non-polar orthorhombic (Pbcn) HfO2 with Ba on 6.25% of the cation sites and W on 6.25% of the cation sites, stress-free, one quasi-random Hf28Ba2W2O64 cell by r²SCAN+rVV10 → mean net Bader charge of Ba 1.56 e, mean net Bader charge of Hf 2.73 e, mean net Bader charge of W 3.15 e, mean net Bader charge of O -1.34 e